Computed values

When NaF(100) deposited on triclinic HfZrO4(001) [baddeleyite (001)] is calculated with r2SCAN+rVV10 with HSE06 band edges, the valence band discontinuity ΔE_v (positive if higher in NaF) is -2.42 eV and the conduction band discontinuity ΔE_c (positive if higher in NaF) is 1.04 eV.

We ran r2SCAN+rVV10 with HSE06 band edges on Si3Ge(112) [diamond structure (110)] deposited on KBr(100) and found that its valence band discontinuity ΔE_v (positive if higher in Si3Ge) is 1.85 eV and its conduction band discontinuity ΔE_c (positive if higher in Si3Ge) is -2.84 eV.

When R-3m RbLuS2(10-14) on Pm-3m BaSnO3(110) is calculated with r2SCAN+rVV10 with HSE06 band edges, the valence band discontinuity ΔE_v (positive if higher in RbLuS2) is 2.32 eV and the conduction band discontinuity ΔE_c (positive if higher in RbLuS2) is 2.97 eV.

When Mg2Sn(111) deposited on WSe2(0001) is calculated with r2SCAN+rVV10 with HSE06 band edges, the valence band discontinuity ΔE_v (positive if higher in Mg2Sn) is 1.21 eV and the conduction band discontinuity ΔE_c (positive if higher in Mg2Sn) is -0.168 eV.

In the lab, the interface of Si with GdAlO3 (hexagonal) shows a conduction band offset of 2.1 eV (GdAlO3's edge is the higher, film, internal photoemission). We ran r2SCAN+rVV10 with HSE06 band edges on GdAlO3(001) deposited on Si(110) (remark: 4f levels left out) and found that its valence band discontinuity ΔE_v (positive if higher in GdAlO3) is -4.33 eV and its conduction band discontinuity ΔE_c (positive if higher in GdAlO3) is 1.39 eV.

When P42/mnm ZnSb2O6(101) on R-3c Al2O3(01-12) is calculated with r2SCAN+rVV10 with HSE06 band edges, the valence band discontinuity ΔE_v (positive if higher in ZnSb2O6) is 0.196 eV and the conduction band discontinuity ΔE_c (positive if higher in ZnSb2O6) is -5.19 eV.

When SiB3(110) deposited on BaSnO3(110) is calculated with r2SCAN+rVV10 with HSE06 band edges, the valence band discontinuity ΔE_v (positive if higher in SiB3) is 1.93 eV and the conduction band discontinuity ΔE_c (positive if higher in SiB3) is 1.54 eV.

We ran r2SCAN+rVV10 with HSE06 band edges on hexagonal MoS2(0001) deposited on 6H SiC(0001)B and found that its valence band discontinuity ΔE_v (positive if higher in MoS2) is 0.104 eV and its conduction band discontinuity ΔE_c (positive if higher in MoS2) is -1.36 eV.

We ran r2SCAN+rVV10 with HSE06 band edges on InNbO4(010) deposited on KI(100) and found that its valence band discontinuity ΔE_v (positive if higher in InNbO4) is -0.832 eV and its conduction band discontinuity ΔE_c (positive if higher in InNbO4) is -0.675 eV.

When BeSe(110) deposited on cubic ZnS(110) is calculated with r2SCAN+rVV10 with HSE06 band edges, the valence band discontinuity ΔE_v (positive if higher in BeSe) is 0.405 eV and the conduction band discontinuity ΔE_c (positive if higher in BeSe) is 0.337 eV.

When LaGaO3(001) deposited on CuInS2(110), fit 2 is calculated with r2SCAN+rVV10 with HSE06 band edges, the valence band discontinuity ΔE_v (positive if higher in LaGaO3) is -2.26 eV and the conduction band discontinuity ΔE_c (positive if higher in LaGaO3) is 2.06 eV.

We ran r2SCAN+rVV10 with HSE06 band edges on HgCdTe2(100) [zincblende (110)] deposited on Si(110) and found that its valence band discontinuity ΔE_v (positive if higher in HgCdTe2) is -0.154 eV and its conduction band discontinuity ΔE_c (positive if higher in HgCdTe2) is -0.838 eV.

When R-3m KLaS2(0001) on Pnnm Bi2O2S(110) is calculated with r2SCAN+rVV10 with HSE06 band edges, the valence band discontinuity ΔE_v (positive if higher in KLaS2) is 0.394 eV and the conduction band discontinuity ΔE_c (positive if higher in KLaS2) is 2.50 eV.

We ran r2SCAN+rVV10 with HSE06 band edges on HfPdSn(110) deposited on NaO(10-10) and found that its valence band discontinuity ΔE_v (positive if higher in HfPdSn) is 3.20 eV and its conduction band discontinuity ΔE_c (positive if higher in HfPdSn) is -0.193 eV.

We ran r2SCAN+rVV10 with HSE06 band edges on monoclinic HfZrO4(001) [ferroelectric hafnia (100)] deposited on ZnAl2S4(100) and found that its valence band discontinuity ΔE_v (positive if higher in HfZrO4) is -1.91 eV and its conduction band discontinuity ΔE_c (positive if higher in HfZrO4) is 0.395 eV.

When CaO(100) deposited on AuBr(001) is calculated with r2SCAN+rVV10 with HSE06 band edges, the valence band discontinuity ΔE_v (positive if higher in CaO) is 0.529 eV and the conduction band discontinuity ΔE_c (positive if higher in CaO) is 3.34 eV.